Compound	Symmetry	Method	Result
NiPdCu₆	P4/mmm, No. 123	r²SCAN	CIE 1976 lightness 83; a* (CIELAB colour) 1; b* coordinate in CIELAB colour space 3; CIELAB chroma C* 3
TiCo₆Ga	P4/mmm, No. 123	r²SCAN	magnetic moment per atom 0.92 μB/atom